{"formula": "a perfect crystal of fcc Ir", "case": "pulled normal to (112) at 0 K with the lateral lattice held and no shear, in its smallest cell, which allows no slip", "xc": "r2SCAN", "remark": "not checked against measurements", "theoretical strength σth (maximum normal stress in tension) [GPa]": 50.7}